DFT results

We ran WC on CaPbHfTiO6 (Pm) (at 6 GPa) (remark: doubtful: the cells may differ in a second way, such as a distortion that only some of them made, so their differences needn't come from the stated change) and found that its average electron effective mass is 0.95 m_e. We ran GLLB-SC on W2S3Se (P3m1) (+3% uniaxial strain along [11-20], other dimensions held) and found that its average electron effective mass is 0.43 m_e. When ordered AlP$_{0.2}$As$_{0.8}$ (No. 8) (fixed Ga$_5$PAs$_4$ cell) is calculated with TPSS (remark: doubtful), the average electron effective mass is 0.31 m_e. When LiLaSn2O6 (Fm-3m) is calculated with DFT (PBE), the average electron effective mass is 0.21 m_e. We ran DFT-LDA on NbTaLi$_8$K$_2$O$_{10}$ (No. 1) (biaxial ε$_∥$ = +0.8%, (010) plane) (remark: doubtful) and found that its average electron effective mass is 4.78 m_e. When a sheet of Bi3SbTe6 (+3.2% biaxial strain in its plane) is calculated with r2SCAN meta-GGA, the average electron effective mass is 0.10 m_e. In experiments on Si3N4 (amorphous), the electron mass is 0.5 m_e (film, approximate value). When alpha-Si$_3$N$_4$ (+1.5% uniaxial deformation along [1$\bar{1}$00]) is calculated with DFT (PBEsol), the average electron effective mass is 0.70 m_e. When In$_2$B$_3$N$_5$ (No. 42) (under 1 GPa) is calculated with SCAN, the average electron effective mass is 0.50 m_e.